compound & space group & case & theory & result \\
\hline
YMoSe3 & P-1 & - & r2SCAN+rVV10 & E_f -1.34 eV per atom \\
PbCu2PtO4 & I4mm & - & r2SCAN+U & largest altermagnetic band splitting 0.18 eV; avg. altermagnetic splitting ΔE_avg 0.039 eV; E(lowest non-altermagnetic order) − E(lowest altermagnetic order) 0.0 meV per magnetic atom \\
SrSn6 & R-3m & no spin & r2SCAN+rVV10 & density 5.49 g/cm³; crystal binding energy relative to isolated atoms 3.48 eV per atom; density of states at the Fermi energy 0.049 per eV per atom \\
NaYMgWO6 & P21 & - & r²SCAN & volume 11.4 Å^3/atom \\
TiIn2C & C2 & - & r²SCAN & volume 18.3 Å^3/atom \\
BiAuO2 & P21/m & (001) surface & r²SCAN & IP 4.94 eV \\
MgZn2O3 & Immm & - & r²SCAN & volume 9.6 Å^3/atom \\
AlBrF4 & P21/c & - & HSE06 & theoretical band-gap energy 4.03 eV \\